Q: What does DFT (r2SCAN) give for ScIn<sub>2</sub>AlN<sub>4</sub> in R-3m, #166 ((0001) in-plane biaxial strain of +2.4%)?
A: The V/N is 12 Å^3/atom.